Simulation summary

Formula & System & Functional & Remark & Result \\
\hline
amorphous InZnO_x (In/Zn = 1/3) & In atom (neighbours O at 2.19, 2.19, 2.20, 2.21, 2.29 and 2.30 Å; nearest metal Zn at 2.85 Å; 3.41 Å from the defect) at interstitial H (charge 0; as H on metal; nearest metals Zn at 1.9 Å, Zn at 2.2 Å, Zn at 2.7 Å, Zn at 2.7 Å and Zn at 2.9 Å) & DFT-r2SCAN & a learned potential made the glass; this method's Ga and In couplings were 30 to 70% too small in two measured radicals; the isotropic part lacks core polarization; this form is never the stable one in HSE06 & isotropic part of the ¹¹⁵In hyperfine tensor -47.3 MHz; ¹¹⁵In hyperfine coupling tensor principal component (smallest in magnitude) -46.3 MHz; second-strongest principal hyperfine coupling to the indium-115 nucleus -47.3 MHz; ¹¹⁵In A-tensor principal value (largest by absolute value) -48.2 MHz \\
wurtzite ZnO with Sn on 4.17% of the cation sites and compensating vacancies on 4.17% of the cation sites & stress-free, one quasi-random Zn44Sn2O48 cell, single domain & r2SCAN+rVV10 & not checked against measurements & C11 185 GPa; C12 118 GPa; C13 98 GPa; C33 164 GPa; C44 36 GPa \\
bare Si(111), with adatoms and rest atoms (2×2) & Cl atom (in Cl3Hf; bonded to Hf; one of 3 alike) of reacted HfCl4 (split into Cl3Hf (on Si) and Cl (on Si)), 0.65 nm⁻² coverage & HSE06 ΔSCF on r2SCAN+rVV10 geometries & its lab check passed, but had no case like this; the real surface's full reconstruction is left out; other products may be lower & Cl 2p3/2 BE (vs. E_vac of the adsorbate-free surface, one-point calibration to experiment) 203.32 eV \\
gas-phase abstraction Ru(C6H6)(chd) + Cl → Ru(cyclo[CH2CHCHCHCHCH])(C6H6) + HCl & chd: 1,3-cyclohexadiene & transition-state theory with Eckart tunneling on ωB97M-V//ωB97X-D3(BJ) & not checked against measurements; in ωB97M-V at 300 °C it's limited by collisions, so only an upper bound; overstated, as the saddle lies below the reactants & high-pressure-limit log₁₀(reaction efficiency per collision) at 100 °C 0.0; high-pressure-limit log₁₀(reaction efficiency per collision) at 200 °C 0.0; high-pressure-limit log₁₀(reaction efficiency per collision) at 300 °C 0.0; high-pressure-limit log₁₀(reaction efficiency per collision) at 400 °C 0.0 \\